DFT results

Calculations on HfZrCo4B4 (P4/mmm) with r²SCAN yield a mean Bader charge (Hf) of 1.88 e, a mean Bader charge (Zr) of 1.82 e, a mean Bader charge (Co) of -0.26 e and a mean Bader charge (B) of -0.67 e.
Calculations on Li5VO4 (P-1) with r2SCAN+U yield a mean Bader charge (Li) of 0.87 e, a mean Bader charge (V) of 1.87 e and a mean Bader charge (O) of -1.56 e.
Calculations on RhNi2Ca2 (No. 71) with r²SCAN yield a mean Bader charge (Ca) of 1.30 e, a mean Bader charge (Ni) of -0.70 e and a mean Bader charge (Rh) of -1.22 e.
With r²SCAN, we obtain for VTiC2 (No. 194) a mean Bader charge (Ti) of 1.77 e, a mean Bader charge (V) of 1.55 e and a mean Bader charge (C) of -1.66 e.
Calculations on CoY3La (No. 12) with r²SCAN yield a mean Bader charge (La) of 0.36 e, a mean Bader charge (Y) of 0.70 e and a mean Bader charge (Co) of -2.47 e.
Calculations on PdRhIrS4 (Imma) with r²SCAN yield a mean Bader charge (Pd) of 0.32 e, a mean Bader charge (Rh) of 0.58 e, a mean Bader charge (Ir) of 0.62 e and a mean Bader charge (S) of -0.38 e.
With r²SCAN, we obtain for Hf2MoAl3 (R-3m) a mean Bader charge (Hf) of 1.17 e, a mean Bader charge (Mo) of -2.68 e and a mean Bader charge (Al) of 0.11 e.
Calculations on Zn3Pd8As2 (No. 65) with r²SCAN yield a mean Bader charge (Pd) of -0.22 e, a mean Bader charge (Zn) of 0.49 e and a mean Bader charge (As) of 0.14 e.
Calculations on ordered CaNi2Sb1.5As0.5 (No. 115) with r²SCAN yield a mean Bader charge (Ca) of 1.42 e, a mean Bader charge (Ni) of -0.32 e, a mean Bader charge (Sb) of -0.35 e and a mean Bader charge (As) of -0.51 e.
Calculations on Ho4FeGa12 (Im-3m) with r²SCAN yield a mean Bader charge (Ho) of 1.43 e, a mean Bader charge (Fe) of -0.11 e and a mean Bader charge (Ga) of -0.47 e.
Calculations on Cu2BaSe2 (No. 139) with r²SCAN yield a mean Bader charge (Ba) of 1.40 e, a mean Bader charge (Cu) of 0.36 e and a mean Bader charge (Se) of -1.07 e.
Calculations on Sn2Na3ClF6 (No. 167) with r²SCAN yield a mean Bader charge (Na) of 0.90 e, a mean Bader charge (Sn) of 1.51 e, a mean Bader charge (Cl) of -0.81 e and a mean Bader charge (F) of -0.82 e.
With r²SCAN, we obtain for CdPd5P (No. 123) a mean Bader charge (Pd) of -0.13 e, a mean Bader charge (Cd) of 0.54 e and a mean Bader charge (P) of 0.09 e.
Calculations on Ta3CSb (No. 63) with r²SCAN yield a mean Bader charge (Ta) of 1.10 e, a mean Bader charge (C) of -2.06 e and a mean Bader charge (Sb) of -1.23 e.
Calculations on SnMnGeO6 (No. 102) with r2SCAN+U yield a mean Bader charge (Mn) of 2.07 e, a mean Bader charge (Sn) of 2.63 e, a mean Bader charge (Ge) of 2.57 e and a mean Bader charge (O) of -1.21 e.
Calculations on AgSb2F11 (I4/mcm) with r²SCAN yield a mean Bader charge (Ag) of 0.91 e, a mean Bader charge (Sb) of 3.39 e and a mean Bader charge (F) of -0.70 e.
Calculations on La2PN4 (Pnma) with r²SCAN yield a mean Bader charge (La) of 2.00 e, a mean Bader charge (P) of 3.55 e and a mean Bader charge (N) of -1.89 e.
Calculations on C10H16F6N10O2Si (No. 2) with r2SCAN+rVV10 yield a mean Bader charge (Si) of 3.41 e, a mean Bader charge (C) of 1.00 e, a mean Bader charge (O) of -1.25 e, a mean Bader charge (N) of -1.33 e, a mean Bader charge (H) of 0.48 e and a mean Bader charge (F) of -0.87 e.
With r²SCAN, we obtain for Ga4In3Zn2 (No. 2) a mean Bader charge (Zn) of -0.09 e, a mean Bader charge (In) of 0.25 e and a mean Bader charge (Ga) of -0.14 e.
With r2SCAN+rVV10, we obtain for ordered Hg0.25Zn0.75Se (No. 31) a mean Bader charge (Hg) of 0.44 e, a mean Bader charge (Zn) of 0.83 e and a mean Bader charge (Se) of -0.73 e.
Calculations on SrRh2Zn9 (I41/amd) with r²SCAN yield a mean Bader charge (Sr) of 1.37 e, a mean Bader charge (Rh) of -0.91 e and a mean Bader charge (Zn) of 0.05 e.
Calculations on ordered SrTe0.75Se0.25 (No. 13) with r2SCAN+rVV10 yield a mean Bader charge (Sr) of 1.49 e, a mean Bader charge (Te) of -1.48 e and a mean Bader charge (Se) of -1.53 e.
With r²SCAN, we obtain for LaMgPt4Al2 (R-3m) a mean Bader charge (La) of 1.67 e, a mean Bader charge (Mg) of 1.63 e, a mean Bader charge (Pt) of -1.83 e and a mean Bader charge (Al) of 2.02 e.
With r²SCAN, we obtain for SnMgCa (No. 129) a mean Bader charge (Ca) of 1.38 e, a mean Bader charge (Mg) of 1.45 e and a mean Bader charge (Sn) of -2.83 e.